Computed values

ordered Cs1.5Rb0.5S (space group P-4m2) (at 0.5 GPa) was studied in LDA (remark: without LO-TO splitting), where its highest optical phonon frequency at Γ equals 193 1/cm.
Within PBEsol, HfNb3PdIn (space group P1) is found to have a D(E) averaged from about 0.4 eV below to about 0.4 eV above E_F of 0.768 states/eV per atom.
Within PET-MAD-S 1.6 (machine-learned potential), In2AlGaTe2Se2 (space group P1) is found to have a transverse elastic wave velocity in the polycrystal of 1.522 km s⁻¹ and a Debye temperature (elastic) of 162.0 K.
Fe2AlSi (space group P4/mmm) ((100)-plane biaxial strain: -1.2%) was studied in r2SCAN, where its atomic volume equals 11 Å^3/atom.
BSeF (space group P3m1) was studied in rev-vdW-DF2, where its incompressibility equals 36 GPa.
Within PBEsol, RbLuO2 (space group P63/mmc) (remark: without LO-TO splitting) is found to have a highest optical phonon frequency at Γ of 489 1/cm.
ScHf4Cu (space group P4/mmm) was studied in HSE03, where its computed energy band gap equals 0.0 eV.
RbCs2K2F5 (space group C2/m) was studied in r2SCAN0, where its atomic volume equals 23 Å^3/atom.
Within HSE06, Ta2Mn2Ir3Rh (space group Fmmm) (remark: doubtful: it relaxed to a cell whose proportions differ from the given one's by over 8%) is found to have an E_form of -0.6 eV per atom.
InSnBi (space group F-43m) was studied in MS-B86bl, where its E_form equals 0.1 eV per atom.
Within r2SCAN, PbOsF6 (space group R-3) is found to have a largest local magnetic moment (spin contribution) of 1.196 μ_B.
Tl2HfBr2I4 (space group C2/m) was studied in r2SCAN, where its harmonic average of the effective mass of holes over crystal directions equals 1.259 m_0.
Within r2SCAN+D3(BJ), Li3TlI4 (space group Cmmm) is found to have an orientationally averaged electronic relative permittivity ε_r,∞ of 4.340 and a direction-averaged n(0) of 2.083.
Within PBEsol, Rb2NaInF6 (space group I4/m) ((110)-plane biaxial strain: +3.6%) is found to have an atomic volume of 17 Å^3/atom.
La4Rh4AgAu (space group C2/m) was studied in mBEEF (remark: doubtful: it includes the strain energy of another functional's geometry), where its E_form equals -0.8 eV per atom.
GdTmIn (space group P63/mmc) was studied in LDA, where its computed energy band gap equals 0.0 eV.
HfGaSb (space group P4/nmm) was studied in r2SCAN+SOC, where its D(E) averaged from about 0.4 eV below to about 0.4 eV above E_F equals 0.642 states/eV per atom.
CdZrPbO5 (space group P-1) was studied in PBEsol (remark: doubtful), where its low-frequency dielectric constant equals 37.
Within PBEsol, YNiMnZn (space group R3m) is found to have a net magnetic moment μ of 0.8 μB/atom.
Within PBEsol, Sr2ZrSnO6 (space group Pm) is found to have a computed min. direct gap of 2.848 eV.
Within HSE06, AgCd2GaSe4 (space group I-42m) is found to have an electron band mass of 0.11 m_0.
WCu4Al3 (space group I4/mmm) was studied in r2SCAN (remark: without LO-TO splitting), where its highest optical phonon frequency at Γ equals 376 1/cm.
Within SCAN, BaIn2S2Se2 (space group Cccm) is found to have a computed energy band gap of 2.5 eV.
ordered ZnTe0.875S0.125 (space group P3m1) was studied in r2SCANh, where its computed energy band gap equals 2.0 eV.
Cs2CaI4 (space group I4/mmm) ((001)-plane biaxial strain: -0.8%) was studied in HSE06, where its computed energy band gap equals 4.8 eV.
Within PBEsol, CaZn2Al (space group R-3m) is found to have an incompressibility of 51 GPa.
Within HSE06+BSE, CsPb2F5 (space group I4/mmm) ([100] axis strained uniaxially by +0.8%) is found to have a refractive index n at 589 nm with electron-hole interaction of 2.020.
Within PBEsol, Cs2PoCl6 (space group Fm-3m) is found to have a highest Γ-point phonon frequency of the simulation cell of 281.2 1/cm, a Poisson's ratio (Voigt–Reuss–Hill average) of 0.265, a polycrystalline longitudinal sound velocity of 2.159 km s⁻¹, a transverse elastic wave velocity in the polycrystal of 1.222 km s⁻¹ and a Debye temperature (elastic) of 126.8 K.
Within MS-B86bl, Hf2ZnN (space group R-3m) is found to have an atomic volume of 15 Å^3/atom.
Mg3Zn4S7 (space group R3m) was studied in HSE06, where its computed min. direct gap equals 3.535 eV.
Within r2SCAN-L, Ga4PAs3 (space group P-4m2) is found to have an atomic volume of 22 Å^3/atom.
ordered MgSe0.125Te0.875 (space group P3m1) was studied in HSE06, where its E_form equals -1.1 eV per atom.